Calculated properties

[r2SCAN] monoclinic La2AgPtO6 (No. 12): electron effective mass = 8.80 mₑ